When Si on Mo's site at the 1/2⟨111⟩ edge dislocation in Mo (space group Im-3m) (Burgers vector 1/2⟨111⟩, line along ⟨112⟩, glide plane (110), one defect per 7.7 Å of line) is calculated with PBEsol (remark: the same calculation in r2SCAN missed its lab check in other metals), the defect–dislocation binding energy, positive for attraction is 1.04 eV.
We ran HSE06 on r2SCAN geometries on K_i at the Lomer dislocation in Si (space group Fd-3m) (Burgers vector 1/2⟨110⟩, line along ⟨110⟩, glide plane (001), core structure: 5/7 ring, one defect per 15.4 Å of line) (remark: the same calculation in r2SCAN missed its lab check; the crystal between the cell's cores is strongly sheared) and found that its binding energy to the dislocation in charge state +1 (positive = attractive) is 3.51 eV.